Compound  Case  Method  Remark  ¹¹⁵In C_Q [MHz]
amorphous InGaZnO4  In atom (bonded to 5 O at 2.02 to 2.55 Å), defect-free, quenched sample 3  r2SCAN with semicore states  such values missed their lab check, which had only other elements; a learned potential made the glass  -130